With r2SCAN, we obtain for Sb substituting for Ca in CaRhF6 (R-3) (1 in 4) a total magnetic moment per cell of 3 Bohr magnetons and a highest spin moment of any atom of 0.602 Bohr magnetons.
With LDA, we obtain for a B atom occupying a Si lattice site (B_Si) in high-pressure clinoenstatite (magnesium metasilicate) (No. 15) (1 in 8) a total magnetic moment per cell of 1.001 Bohr magnetons and a highest spin moment of any atom of 0.541 Bohr magnetons.
Calculations on the neutral N vacancy (V_N) (site 1 of 2) in Ga6N2P3As (No. 156) (36-atom cell) with TM (remark: doubtful) yield a total magnetic moment per cell of 0.375 Bohr magnetons and a highest spin moment of any atom of 0.035 Bohr magnetons.
With r²SCAN+rVV10, we obtain for a S atom occupying a F lattice site (S_F) in strontium manganese fluoride SrMnF6 (No. 166) (1 in 24) (remark: doubtful: the run may have ended in a false, metastable or unconverged electronic or spin state) a total magnetic moment per cell of 13 Bohr magnetons.